optB88-vdW//rev-vdW-DF2 predicts that the reaction TiCpCl3(g) + 3 Al(CH3)3(g) → TiAl(s) + AlCp(g) + AlCl3(g) + 9/4 C2H4(g) + 9/2 CH4(g) (remark: this method missed its lab check, putting depositions too far uphill) has a reaction energy (electronic) of 1.31 eV, a ΔG_rxn (200 °C, each gas at 1 bar) of -0.87 eV, a ΔG_rxn (300 °C, each gas at 1 bar) of -1.31 eV and a ΔG_rxn (400 °C, each gas at 1 bar) of -1.73 eV. optB88-vdW//rev-vdW-DF2 gives the reaction Rh(C2H4)2(acac)(g) + 8 H2O(g) → Rh(s) + 2 C2H4(g) + 5 CO2(g) + 23/2 H2(g) (acac: acetylacetonate) (remark: this method missed its lab check, putting depositions too far uphill) a reaction energy (electronic) of 4.15 eV, a ΔG_rxn (200 °C, each gas at 1 bar) of -3.38 eV, a ΔG_rxn (300 °C, each gas at 1 bar) of -4.49 eV and a ΔG_rxn (400 °C, each gas at 1 bar) of -5.62 eV. RPBE//rev-vdW-DF2 gives the reaction MoCl5(g) + 5/2 CH3CH2OH(g) → Mo(s) + 5/2 CH3CHO(g) + 5 HCl(g) (remark: this method missed its lab check, putting depositions too far uphill) a reaction energy (electronic) of 2.42 eV, a ΔG_rxn (200 °C, each gas at 1 bar) of -0.86 eV, a ΔG_rxn (300 °C, each gas at 1 bar) of -1.40 eV and a ΔG_rxn (400 °C, each gas at 1 bar) of -1.95 eV. rev-vdW-DF2 gives the reaction Ni(iPr-dad)2(g) + 1/2 Si2Cl6(g) + 3/2 H2(g) → NiSi(s) + 4 CH3C(CH2)NH2(g) + 2 C2H2(g) + 3 HCl(g) (iPr-dad: 1,4-diisopropyl-1,4-diazabutadiene) (remark: this method missed its lab check, putting depositions too far uphill) a reaction energy (electronic) of 7.39 eV, a ΔG_rxn (200 °C, each gas at 1 bar) of 1.90 eV, a ΔG_rxn (300 °C, each gas at 1 bar) of 0.83 eV and a ΔG_rxn (400 °C, each gas at 1 bar) of -0.23 eV. optB88-vdW//rev-vdW-DF2 predicts that the reaction Ir(acac)(CO)2(g) → Ir(s) + C2H4(g) + 1/2 C2H2(g) + 4 CO(g) + H2(g) (acac: acetylacetonate) (remark: this method missed its lab check, putting depositions too far uphill) has a reaction energy (electronic) of 5.74 eV, a ΔG_rxn (200 °C, each gas at 1 bar) of 1.25 eV, a ΔG_rxn (300 °C, each gas at 1 bar) of 0.44 eV and a ΔG_rxn (400 °C, each gas at 1 bar) of -0.37 eV. RPBE//rev-vdW-DF2 gives the reaction Ru(CH2CHCH2)2(cod)(g) + 6 HCHO(g) → Ru(s) + 7 C2H2(g) + 6 CO(g) + 10 H2(g) (cod: 1,5-cyclooctadiene) (remark: this method missed its lab check, putting depositions too far uphill) a reaction energy (electronic) of 16.73 eV, a ΔG_rxn (200 °C, each gas at 1 bar) of 2.99 eV, a ΔG_rxn (300 °C, each gas at 1 bar) of 0.66 eV and a ΔG_rxn (400 °C, each gas at 1 bar) of -1.71 eV. rev-vdW-DF2 gives the reaction 6 Al(CH3CH(CH2)CH3)3(g) + Ru(dmbd)(CO)3(g) → RuAl6(s) + dmbd(g) + 9 CH3CH(CH3)CH3(g) + 9 CH3C(CH2)CH3(g) + 3 CO(g) (dmbd: 2,3-dimethylbutadiene) (remark: this method missed its lab check, putting depositions too far uphill) a reaction energy (electronic) of 0.50 eV, a ΔG_rxn (200 °C, each gas at 1 bar) of -10.85 eV, a ΔG_rxn (300 °C, each gas at 1 bar) of -13.07 eV and a ΔG_rxn (400 °C, each gas at 1 bar) of -15.25 eV. r²SCAN+rVV10//rev-vdW-DF2 gives the reaction 13 Al(CH3CH(CH2)CH3)3(g) + 9/2 [Cu(Me-amd)]2(g) → Cu9Al4(s) + 9 Al(CH3CH(CH2)CH3)2(Me-amd)(g) + 21 CH3C(CH2)CH3(g) + 21/2 H2(g) (Me-amd: N,N'-dimethylacetamidinate) (remark: this method missed its lab check, putting depositions too far uphill) a reaction energy (electronic) of -6.65 eV, a ΔG_rxn (200 °C, each gas at 1 bar) of -25.94 eV, a ΔG_rxn (300 °C, each gas at 1 bar) of -29.35 eV and a ΔG_rxn (400 °C, each gas at 1 bar) of -32.79 eV. RPBE//rev-vdW-DF2 predicts that the reaction Nb(CH3O)5(g) + 2 SiCl4(g) → NbSi2(s) + 5 CO(g) + 7/2 H2(g) + 8 HCl(g) (remark: this method missed its lab check, putting depositions too far uphill) has a reaction energy (electronic) of 13.73 eV, a ΔG_rxn (200 °C, each gas at 1 bar) of 3.14 eV, a ΔG_rxn (300 °C, each gas at 1 bar) of 1.31 eV and a ΔG_rxn (400 °C, each gas at 1 bar) of -0.51 eV. r²SCAN+rVV10//rev-vdW-DF2 gives the reaction Ni(PF3)4(g) + Si2H6(g) → NiSi2(s) + 4 PF3(g) + 3 H2(g) (remark: this method missed its lab check, putting depositions too far uphill) a reaction energy (electronic) of 1.09 eV, a ΔG_rxn (200 °C, each gas at 1 bar) of -2.41 eV, a ΔG_rxn (300 °C, each gas at 1 bar) of -3.06 eV and a ΔG_rxn (400 °C, each gas at 1 bar) of -3.71 eV. rev-vdW-DF2 predicts that the net deposition reaction TiF4 (g) + 8 SiHCl3 (g) -> TiSi2 (s) + 4 SiCl4 (g) + 2 SiF2 (g) + 8 HCl (g) (remark: this method missed its lab check, putting depositions too far uphill) has a reaction energy (electronic) of 8.16 eV, a ΔG_rxn (200 °C, each gas at 1 bar) of 5.03 eV, a ΔG_rxn (300 °C, each gas at 1 bar) of 4.43 eV and a ΔG_rxn (400 °C, each gas at 1 bar) of 3.82 eV. RPBE//rev-vdW-DF2 gives the reaction Co(acac)3(g) + 13/2 SiH2Cl2(g) → CoSi2(s) + 9/2 SiCl2(g) + 9/2 C2H2(g) + 6 CO(g) + 21/2 H2(g) + 4 HCl(g) (acac: acetylacetonate) (remark: this method missed its lab check, putting depositions too far uphill) a reaction energy (electronic) of 25.21 eV, a ΔG_rxn (200 °C, each gas at 1 bar) of 7.52 eV, a ΔG_rxn (300 °C, each gas at 1 bar) of 4.38 eV and a ΔG_rxn (400 °C, each gas at 1 bar) of 1.22 eV. r²SCAN+rVV10//rev-vdW-DF2 gives the reaction NiCl2(g) + H2(g) → Ni(s) + 2 HCl(g) (remark: this method missed its lab check, putting depositions too far uphill) a reaction energy (electronic) of -1.07 eV, a ΔG_rxn (200 °C, each gas at 1 bar) of -0.93 eV, a ΔG_rxn (300 °C, each gas at 1 bar) of -0.91 eV and a ΔG_rxn (400 °C, each gas at 1 bar) of -0.89 eV. r²SCAN+rVV10//rev-vdW-DF2 gives the reaction 3 MoH2Cp2(g) + 4/3 SiH3Cl(g) → Mo3Si(s) + 1/3 SiCl4(g) + 6 CpH(g) + 2 H2(g) (remark: this method missed its lab check, putting depositions too far uphill) a reaction energy (electronic) of -0.55 eV, a ΔG_rxn (200 °C, each gas at 1 bar) of -3.37 eV, a ΔG_rxn (300 °C, each gas at 1 bar) of -3.98 eV and a ΔG_rxn (400 °C, each gas at 1 bar) of -4.58 eV. r²SCAN+rVV10//rev-vdW-DF2 predicts that the reaction 1/4 [CuCl]4(g) + 1/2 N2H4(g) → Cu(s) + 1/2 NHNH(g) + HCl(g) (remark: this method missed its lab check, putting depositions too far uphill) has a reaction energy (electronic) of 0.54 eV, a ΔG_rxn (200 °C, each gas at 1 bar) of -0.02 eV, a ΔG_rxn (300 °C, each gas at 1 bar) of -0.11 eV and a ΔG_rxn (400 °C, each gas at 1 bar) of -0.20 eV. r²SCAN+rVV10//rev-vdW-DF2 predicts that the reaction NH3(g) → 3/2 H2(g) + 1/2 N2(g) (remark: not checked against measurements) has a reaction energy (electronic) of 0.99 eV, a ΔG_rxn (200 °C, each gas at 1 bar) of 0.14 eV, a ΔG_rxn (300 °C, each gas at 1 bar) of 0.03 eV and a ΔG_rxn (400 °C, each gas at 1 bar) of -0.09 eV. r²SCAN+rVV10//rev-vdW-DF2 predicts that the reaction WO2Cl2(g) + 5 SiH4(g) → WSi2(s) + SiCl2(g) + 2 SiO(g) + 10 H2(g) (remark: this method missed its lab check, putting depositions too far uphill) has a reaction energy (electronic) of 2.80 eV, a ΔG_rxn (200 °C, each gas at 1 bar) of -1.46 eV, a ΔG_rxn (300 °C, each gas at 1 bar) of -2.26 eV and a ΔG_rxn (400 °C, each gas at 1 bar) of -3.08 eV. rev-vdW-DF2 gives the reaction MoCl4(g) + Si3H8(g) → MoSi2(s) + SiCl4(g) + 4 H2(g) (remark: this method missed its lab check, putting depositions too far uphill) a reaction energy (electronic) of -4.66 eV, a ΔG_rxn (200 °C, each gas at 1 bar) of -5.85 eV, a ΔG_rxn (300 °C, each gas at 1 bar) of -6.06 eV and a ΔG_rxn (400 °C, each gas at 1 bar) of -6.28 eV. r²SCAN+rVV10//rev-vdW-DF2 predicts that the reaction 2 Ni(PF3)4(g) + SiH3N(CH3)2(g) → Ni2Si(s) + 8 PF3(g) + CH3NCH2(g) + 2 H2(g) (remark: this method missed its lab check, putting depositions too far uphill) has a reaction energy (electronic) of 5.14 eV, a ΔG_rxn (200 °C, each gas at 1 bar) of -1.26 eV, a ΔG_rxn (300 °C, each gas at 1 bar) of -2.43 eV and a ΔG_rxn (400 °C, each gas at 1 bar) of -3.59 eV. rev-vdW-DF2 gives the reaction RuCp2(g) → Ru(s) + 15/2 C(s) + 5/2 CH4(g) (remark: this method missed its lab check, putting depositions too far uphill) a reaction energy (electronic) of -4.58 eV, a ΔG_rxn (200 °C, each gas at 1 bar) of -5.44 eV, a ΔG_rxn (300 °C, each gas at 1 bar) of -5.60 eV and a ΔG_rxn (400 °C, each gas at 1 bar) of -5.75 eV. RPBE//rev-vdW-DF2 predicts that the reaction CoCp(CO)2(g) + 5/2 H2(g) → Co(s) + CH3CHCH2(g) + C2H4(g) + 2 CO(g) (remark: this method missed its lab check, putting depositions too far uphill) has a reaction energy (electronic) of 0.45 eV, a ΔG_rxn (200 °C, each gas at 1 bar) of -0.05 eV, a ΔG_rxn (300 °C, each gas at 1 bar) of -0.21 eV and a ΔG_rxn (400 °C, each gas at 1 bar) of -0.36 eV. RPBE//rev-vdW-DF2 predicts that the reaction 9/2 Mo(s) + CH3CH2I(g) → 2 Mo2C(s) + 1/2 MoI2(s) + 5/2 H2(g) (remark: not checked against measurements) has a reaction energy (electronic) of -0.24 eV, a ΔG_rxn (200 °C, each gas at 1 bar) of -1.35 eV, a ΔG_rxn (300 °C, each gas at 1 bar) of -1.47 eV and a ΔG_rxn (400 °C, each gas at 1 bar) of -1.61 eV. optB88-vdW//rev-vdW-DF2 gives the reaction 27/4 RhSi(s) + [RhCl3]2(g) → 7/4 Rh5Si3(s) + 3/2 SiCl4(g) (remark: this method missed its lab check, putting depositions too far uphill) a reaction energy (electronic) of -7.13 eV, a ΔG_rxn (200 °C, each gas at 1 bar) of -7.37 eV, a ΔG_rxn (300 °C, each gas at 1 bar) of -7.42 eV and a ΔG_rxn (400 °C, each gas at 1 bar) of -7.46 eV. rev-vdW-DF2 gives the reaction TaF5(gas) + 13/4 SiH4(gas) ⟶ TaSi2(solid) + 5/4 SiF4(gas) + 13/2 H2(gas) (remark: this method missed its lab check, putting depositions too far uphill) a reaction energy (electronic) of -2.91 eV, a ΔG_rxn (200 °C, each gas at 1 bar) of -4.56 eV, a ΔG_rxn (300 °C, each gas at 1 bar) of -4.87 eV and a ΔG_rxn (400 °C, each gas at 1 bar) of -5.20 eV.